Calculated properties

When Be2GeO4 [Pnma, #62] (temperature: 300) is calculated with Boltzmann equation in r2SCAN, the Tr(κL)/3 (r2SCAN, T = 300 K) is 43.6 W m-1 K-1, the κ_lat along the lowest-conductivity axis (T = 300 K, BTE, r²SCAN) is 35.04 W m-1 K-1, the highest-to-lowest directional ratio of lattice thermal conductivity κl at 300 K obtained by solving the BTE with r2SCAN force constants is 1.59, the average relative linewidth ⟨Γ/ω⟩ at 300 K from the r2SCAN phonon Boltzmann equation is 0.44 % and the proportion of κL due to wave-like phonon tunnelling at 300 K (Boltzmann equation, r2SCAN) is 0.74 %. We ran Boltzmann equation in r2SCAN on Rb3Ba4AgHf4Nb4O24 [P-43m, #215] (temperature: 300) and found that its Tr(κL)/3 (r2SCAN, T = 300 K) is 3.77 W m-1 K-1, its κ_lat along the lowest-conductivity axis (T = 300 K, BTE, r²SCAN) is 3.77 W m-1 K-1, its highest-to-lowest directional ratio of lattice thermal conductivity κl at 300 K obtained by solving the BTE with r2SCAN force constants is 1.00 and its mean phonon Γ/ω (r2SCAN, 300 K) is 2.7 %. When ZnBe4Te5 [P3m1, #156] (temperature: 300) is calculated with Boltzmann equation in r2SCAN, the Tr(κL)/3 (r2SCAN, T = 300 K) is 25.6 W m-1 K-1, the κ_lat along the lowest-conductivity axis (T = 300 K, BTE, r²SCAN) is 13.96 W m-1 K-1, the highest-to-lowest directional ratio of lattice thermal conductivity κl at 300 K obtained by solving the BTE with r2SCAN force constants is 2.25, the average relative linewidth ⟨Γ/ω⟩ at 300 K from the r2SCAN phonon Boltzmann equation is 0.45 % and the proportion of κL due to wave-like phonon tunnelling at 300 K (Boltzmann equation, r2SCAN) is 0.32 %. We ran Boltzmann equation in r2SCAN on MgBe4Se5 [I-4, #82] (temperature: 300) and found that its Tr(κL)/3 (r2SCAN, T = 300 K) is 28.2 W m-1 K-1, its κ_lat along the lowest-conductivity axis (T = 300 K, BTE, r²SCAN) is 28.12 W m-1 K-1, its highest-to-lowest directional ratio of lattice thermal conductivity κl at 300 K obtained by solving the BTE with r2SCAN force constants is 1.01, its average relative linewidth ⟨Γ/ω⟩ at 300 K from the r2SCAN phonon Boltzmann equation is 0.51 % and its proportion of κL due to wave-like phonon tunnelling at 300 K (Boltzmann equation, r2SCAN) is 0.45 %. We ran Boltzmann equation in r2SCAN on Be4TeSe3 [P-43m, #215] (temperature: 300) and found that its Tr(κL)/3 (r2SCAN, T = 300 K) is 46.9 W m-1 K-1, its κ_lat along the lowest-conductivity axis (T = 300 K, BTE, r²SCAN) is 46.94 W m-1 K-1, its highest-to-lowest directional ratio of lattice thermal conductivity κl at 300 K obtained by solving the BTE with r2SCAN force constants is 1.00, its average relative linewidth ⟨Γ/ω⟩ at 300 K from the r2SCAN phonon Boltzmann equation is 0.28 % and its proportion of κL due to wave-like phonon tunnelling at 300 K (Boltzmann equation, r2SCAN) is 0.45 %. When Zn2BeO3 [Imm2, #44] (temperature: 300) is calculated with Boltzmann equation in r2SCAN, the Tr(κL)/3 (r2SCAN, T = 300 K) is 22.9 W m-1 K-1, the κ_lat along the lowest-conductivity axis (T = 300 K, BTE, r²SCAN) is 20.68 W m-1 K-1, the highest-to-lowest directional ratio of lattice thermal conductivity κl at 300 K obtained by solving the BTE with r2SCAN force constants is 1.19, the average relative linewidth ⟨Γ/ω⟩ at 300 K from the r2SCAN phonon Boltzmann equation is 1.05 % and the proportion of κL due to wave-like phonon tunnelling at 300 K (Boltzmann equation, r2SCAN) is 0.85 %. When MgBe2S3 [Cmc21] (temperature: 300) is calculated with Boltzmann equation in r2SCAN, the Tr(κL)/3 (r2SCAN, T = 300 K) is 25.4 W m-1 K-1, the κ_lat along the lowest-conductivity axis (T = 300 K, BTE, r²SCAN) is 23.44 W m-1 K-1, the highest-to-lowest directional ratio of lattice thermal conductivity κl at 300 K obtained by solving the BTE with r2SCAN force constants is 1.13, the average relative linewidth ⟨Γ/ω⟩ at 300 K from the r2SCAN phonon Boltzmann equation is 0.63 % and the proportion of κL due to wave-like phonon tunnelling at 300 K (Boltzmann equation, r2SCAN) is 0.80 %. When Rb3Zn7TlSn6Sb10 [R3c, #161] (temperature: 300) is calculated with Boltzmann equation in r2SCAN, the Tr(κL)/3 (r2SCAN, T = 300 K) is 0.42 W m-1 K-1, the κ_lat along the lowest-conductivity axis (T = 300 K, BTE, r²SCAN) is 0.40 W m-1 K-1, the highest-to-lowest directional ratio of lattice thermal conductivity κl at 300 K obtained by solving the BTE with r2SCAN force constants is 1.04, the average relative linewidth ⟨Γ/ω⟩ at 300 K from the r2SCAN phonon Boltzmann equation is 3.20 % and the proportion of κL due to wave-like phonon tunnelling at 300 K (Boltzmann equation, r2SCAN) is 33.00 %. When tetragonal silicon(IV) sulfide [I-42d, #122] (temperature: 300) is calculated with Boltzmann equation in r2SCAN, the Tr(κL)/3 (r2SCAN, T = 300 K) is 14.5 W m-1 K-1, the κ_lat along the lowest-conductivity axis (T = 300 K, BTE, r²SCAN) is 13.46 W m-1 K-1, the highest-to-lowest directional ratio of lattice thermal conductivity κl at 300 K obtained by solving the BTE with r2SCAN force constants is 1.23, the average relative linewidth ⟨Γ/ω⟩ at 300 K from the r2SCAN phonon Boltzmann equation is 0.54 % and the proportion of κL due to wave-like phonon tunnelling at 300 K (Boltzmann equation, r2SCAN) is 0.85 %. When MgBe2Sc2Ti2O10 [P2_1/c, #14] (temperature: 300) is calculated with Boltzmann equation in r2SCAN, the Tr(κL)/3 (r2SCAN, T = 300 K) is 8.5 W m-1 K-1, the κ_lat along the lowest-conductivity axis (T = 300 K, BTE, r²SCAN) is 7.55 W m-1 K-1, the highest-to-lowest directional ratio of lattice thermal conductivity κl at 300 K obtained by solving the BTE with r2SCAN force constants is 1.25, the average relative linewidth ⟨Γ/ω⟩ at 300 K from the r2SCAN phonon Boltzmann equation is 1.76 % and the proportion of κL due to wave-like phonon tunnelling at 300 K (Boltzmann equation, r2SCAN) is 10.19 %. When Mg2GaSbN4 [I-4, #82] (temperature: 300) is calculated with Boltzmann equation in r2SCAN, the Tr(κL)/3 (r2SCAN, T = 300 K) is 55.2 W m-1 K-1, the κ_lat along the lowest-conductivity axis (T = 300 K, BTE, r²SCAN) is 53.36 W m-1 K-1, the highest-to-lowest directional ratio of lattice thermal conductivity κl at 300 K obtained by solving the BTE with r2SCAN force constants is 1.10, the average relative linewidth ⟨Γ/ω⟩ at 300 K from the r2SCAN phonon Boltzmann equation is 0.41 % and the proportion of κL due to wave-like phonon tunnelling at 300 K (Boltzmann equation, r2SCAN) is 0.13 %. When Be2Al2CSe2S [Pmm2, #25] (temperature: 300) is calculated with Boltzmann equation in r2SCAN, the Tr(κL)/3 (r2SCAN, T = 300 K) is 50.1 W m-1 K-1, the κ_lat along the lowest-conductivity axis (T = 300 K, BTE, r²SCAN) is 28.91 W m-1 K-1, the highest-to-lowest directional ratio of lattice thermal conductivity κl at 300 K obtained by solving the BTE with r2SCAN force constants is 2.15, the average relative linewidth ⟨Γ/ω⟩ at 300 K from the r2SCAN phonon Boltzmann equation is 0.30 % and the proportion of κL due to wave-like phonon tunnelling at 300 K (Boltzmann equation, r2SCAN) is 0.15 %. We ran Boltzmann equation in r2SCAN on Cs2Al2OSe3 [P-1, #2] (temperature: 300) and found that its Tr(κL)/3 (r2SCAN, T = 300 K) is 0.41 W m-1 K-1, its κ_lat along the lowest-conductivity axis (T = 300 K, BTE, r²SCAN) is 0.19 W m-1 K-1, its highest-to-lowest directional ratio of lattice thermal conductivity κl at 300 K obtained by solving the BTE with r2SCAN force constants is 4.28, its average relative linewidth ⟨Γ/ω⟩ at 300 K from the r2SCAN phonon Boltzmann equation is 6.10 % and its proportion of κL due to wave-like phonon tunnelling at 300 K (Boltzmann equation, r2SCAN) is 32.00 %. We ran Boltzmann equation in r2SCAN on Cu2BeGeSe4 [I-4, #82] (temperature: 300) and found that its Tr(κL)/3 (r2SCAN, T = 300 K) is 8 W m-1 K-1, its κ_lat along the lowest-conductivity axis (T = 300 K, BTE, r²SCAN) is 7.94 W m-1 K-1, its highest-to-lowest directional ratio of lattice thermal conductivity κl at 300 K obtained by solving the BTE with r2SCAN force constants is 1.01, its average relative linewidth ⟨Γ/ω⟩ at 300 K from the r2SCAN phonon Boltzmann equation is 1.57 % and its proportion of κL due to wave-like phonon tunnelling at 300 K (Boltzmann equation, r2SCAN) is 1.40 %. When Cs8TlPb6BiO12 [R3, #146] (temperature: 300) is calculated with Boltzmann equation in r2SCAN, the Tr(κL)/3 (r2SCAN, T = 300 K) is 0.65 W m-1 K-1, the κ_lat along the lowest-conductivity axis (T = 300 K, BTE, r²SCAN) is 0.64 W m-1 K-1, the highest-to-lowest directional ratio of lattice thermal conductivity κl at 300 K obtained by solving the BTE with r2SCAN force constants is 1.01, the average relative linewidth ⟨Γ/ω⟩ at 300 K from the r2SCAN phonon Boltzmann equation is 7.28 % and the proportion of κL due to wave-like phonon tunnelling at 300 K (Boltzmann equation, r2SCAN) is 32.17 %. We ran Boltzmann equation in r2SCAN on CsInSi7Te12 [P1, #1] (temperature: 300) and found that its Tr(κL)/3 (r2SCAN, T = 300 K) is 0.18 W m-1 K-1, its κ_lat along the lowest-conductivity axis (T = 300 K, BTE, r²SCAN) is 0.16 W m-1 K-1, its highest-to-lowest directional ratio of lattice thermal conductivity κl at 300 K obtained by solving the BTE with r2SCAN force constants is 1.21, its average relative linewidth ⟨Γ/ω⟩ at 300 K from the r2SCAN phonon Boltzmann equation is 4.98 % and its proportion of κL due to wave-like phonon tunnelling at 300 K (Boltzmann equation, r2SCAN) is 45.23 %. We ran Boltzmann equation in r2SCAN on CsRbLa2Si2O8 [P2_1, #4] (temperature: 300) and found that its Tr(κL)/3 (r2SCAN, T = 300 K) is 1.31 W m-1 K-1, its κ_lat along the lowest-conductivity axis (T = 300 K, BTE, r²SCAN) is 1.12 W m-1 K-1, its highest-to-lowest directional ratio of lattice thermal conductivity κl at 300 K obtained by solving the BTE with r2SCAN force constants is 1.30, its average relative linewidth ⟨Γ/ω⟩ at 300 K from the r2SCAN phonon Boltzmann equation is 2.60 % and its proportion of κL due to wave-like phonon tunnelling at 300 K (Boltzmann equation, r2SCAN) is 24.00 %. We ran Boltzmann equation in r2SCAN on La2MgGeO6 [R-3] (temperature: 300) and found that its Tr(κL)/3 (r2SCAN, T = 300 K) is 3.1 W m-1 K-1, its κ_lat along the lowest-conductivity axis (T = 300 K, BTE, r²SCAN) is 2.70 W m-1 K-1, its highest-to-lowest directional ratio of lattice thermal conductivity κl at 300 K obtained by solving the BTE with r2SCAN force constants is 1.39, its average relative linewidth ⟨Γ/ω⟩ at 300 K from the r2SCAN phonon Boltzmann equation is 2.87 % and its proportion of κL due to wave-like phonon tunnelling at 300 K (Boltzmann equation, r2SCAN) is 12.53 %. When PtGe3O8 [Cmmm, #65] (temperature: 300) is calculated with Boltzmann equation in r2SCAN, the Tr(κL)/3 (r2SCAN, T = 300 K) is 39.1 W m-1 K-1, the κ_lat along the lowest-conductivity axis (T = 300 K, BTE, r²SCAN) is 32.65 W m-1 K-1, the highest-to-lowest directional ratio of lattice thermal conductivity κl at 300 K obtained by solving the BTE with r2SCAN force constants is 1.53, the average relative linewidth ⟨Γ/ω⟩ at 300 K from the r2SCAN phonon Boltzmann equation is 0.73 % and the proportion of κL due to wave-like phonon tunnelling at 300 K (Boltzmann equation, r2SCAN) is 1.00 %. When Zn3NF3 [Pm-3m, #221] (temperature: 300) is calculated with Boltzmann equation in r2SCAN, the Tr(κL)/3 (r2SCAN, T = 300 K) is 5.7 W m-1 K-1, the κ_lat along the lowest-conductivity axis (T = 300 K, BTE, r²SCAN) is 5.74 W m-1 K-1, the highest-to-lowest directional ratio of lattice thermal conductivity κl at 300 K obtained by solving the BTE with r2SCAN force constants is 1.00, the average relative linewidth ⟨Γ/ω⟩ at 300 K from the r2SCAN phonon Boltzmann equation is 5.60 % and the proportion of κL due to wave-like phonon tunnelling at 300 K (Boltzmann equation, r2SCAN) is 11.00 %. We ran Boltzmann equation in r2SCAN on MgIr2O4 [Fd-3m, #227] (temperature: 300) and found that its Tr(κL)/3 (r2SCAN, T = 300 K) is 34.7 W m-1 K-1, its κ_lat along the lowest-conductivity axis (T = 300 K, BTE, r²SCAN) is 34.74 W m-1 K-1, its highest-to-lowest directional ratio of lattice thermal conductivity κl at 300 K obtained by solving the BTE with r2SCAN force constants is 1.00, its average relative linewidth ⟨Γ/ω⟩ at 300 K from the r2SCAN phonon Boltzmann equation is 0.63 % and its proportion of κL due to wave-like phonon tunnelling at 300 K (Boltzmann equation, r2SCAN) is 0.82 %. We ran Boltzmann equation in r2SCAN on PtSe [P4_2/mmc, #131] (temperature: 300) and found that its Tr(κL)/3 (r2SCAN, T = 300 K) is 38.0 W m-1 K-1, its κ_lat along the lowest-conductivity axis (T = 300 K, BTE, r²SCAN) is 34.42 W m-1 K-1, its highest-to-lowest directional ratio of lattice thermal conductivity κl at 300 K obtained by solving the BTE with r2SCAN force constants is 1.15, its average relative linewidth ⟨Γ/ω⟩ at 300 K from the r2SCAN phonon Boltzmann equation is 0.34 % and its proportion of κL due to wave-like phonon tunnelling at 300 K (Boltzmann equation, r2SCAN) is 0.20 %. We ran Boltzmann equation in r2SCAN on SrBe3O4 [P-62c, #190] (temperature: 300) and found that its Tr(κL)/3 (r2SCAN, T = 300 K) is 9.2 W m-1 K-1, its κ_lat along the lowest-conductivity axis (T = 300 K, BTE, r²SCAN) is 8.90 W m-1 K-1, its highest-to-lowest directional ratio of lattice thermal conductivity κl at 300 K obtained by solving the BTE with r2SCAN force constants is 1.05, its average relative linewidth ⟨Γ/ω⟩ at 300 K from the r2SCAN phonon Boltzmann equation is 1.80 % and its proportion of κL due to wave-like phonon tunnelling at 300 K (Boltzmann equation, r2SCAN) is 5.00 %. We ran Boltzmann equation in r2SCAN on Ra3La(BO3)3 [R-3, #148] (temperature: 300) and found that its Tr(κL)/3 (r2SCAN, T = 300 K) is 0.94 W m-1 K-1, its κ_lat along the lowest-conductivity axis (T = 300 K, BTE, r²SCAN) is 0.90 W m-1 K-1, its highest-to-lowest directional ratio of lattice thermal conductivity κl at 300 K obtained by solving the BTE with r2SCAN force constants is 1.12, its average relative linewidth ⟨Γ/ω⟩ at 300 K from the r2SCAN phonon Boltzmann equation is 4.94 % and its proportion of κL due to wave-like phonon tunnelling at 300 K (Boltzmann equation, r2SCAN) is 30.88 %.